crystal, space group, system, method, remark, top zone-centre optical mode [cm⁻¹]
Cl2Pb, P21/m, "(100)-plane biaxial strain: +1.5%, cell clamped out of plane", vdW-DF2, without LO-TO splitting, 179